Computed values

CdCr2VO6 (R3); PBEsol; D(E) averaged from about 0.2 eV below to about 0.2 eV above E_F: 0.498 states/eV per atom; spin polarization P close to the Fermi level: 99.99 %; VRH shear modulus G: 74.07 GPa; Young's modulus E in the Hill approximation: 198.2 GPa; elastic stiffness coefficient c11: 329.3 GPa; elastic stiffness coefficient c12: 181.6 GPa
BaPdZn3 (Pm-3m), at 4 GPa; WC; D(E) averaged from about 0.2 eV below to about 0.2 eV above E_F: 0.532 states/eV per atom
PdAg2Zn2 (R-3m); PBEsol+SOC; D(E) averaged from about 0.2 eV below to about 0.2 eV above E_F: 0.232 states/eV per atom
CuSnBi (R-3m), at 1.5 GPa; r²SCAN+SOC (remark: doubtful); D(E) averaged from about 0.2 eV below to about 0.2 eV above E_F: 0.422 states/eV per atom
Ti3Mo2Al (P4/mmm), at 4 GPa; HSE06; D(E) averaged from about 0.2 eV below to about 0.2 eV above E_F: 0.664 states/eV per atom
W2N3 (P63/mmc), at 6 GPa; LDA; D(E) averaged from about 0.2 eV below to about 0.2 eV above E_F: 0.414 states/eV per atom
Cu2SnTe3 (Imm2), +1.5% biaxial strain in the (010) plane; optB88-vdW; D(E) averaged from about 0.2 eV below to about 0.2 eV above E_F: 0.229 states/eV per atom; E_strain: 3.605 meV per atom; mean in-plane stress σ_∥ (positive = tensile): 1.149 GPa
Pt4CoAl5 (P4/mmm), +4.5% shear strain between [001] and [100]; v2-sregTM; D(E) averaged from about 0.2 eV below to about 0.2 eV above E_F: 0.334 states/eV per atom; spin polarization P close to the Fermi level: 8.07 %; max. atomic spin moment m_s: 0.869 μB
KCuH3 (P63/mmc); PBEsol; D(E) averaged from about 0.2 eV below to about 0.2 eV above E_F: 0.204 states/eV per atom; VRH shear modulus G: 18.95 GPa; Young's modulus E in the Hill approximation: 46.95 GPa; elastic stiffness coefficient c11: 45.33 GPa; elastic stiffness coefficient c12: 15.03 GPa; elastic stiffness coefficient c13: 3.37 GPa
Fe6GaGe2 (P-62m); AM05; D(E) averaged from about 0.2 eV below to about 0.2 eV above E_F: 0.849 states/eV per atom; spin polarization P close to the Fermi level: -46.21 %; max. atomic spin moment m_s: 2.192 μB
Ca3RuO6 (C2/m), on the lattice of Ba3RuO6; PBEsol (remark: doubtful: a control may not isolate what it is meant to, or may not be quite as described); D(E) averaged from about 0.2 eV below to about 0.2 eV above E_F: 0.456 states/eV per atom
Re4FeAl5 (P4/mmm); PBEsol; D(E) averaged from about 0.2 eV below to about 0.2 eV above E_F: 1.058 states/eV per atom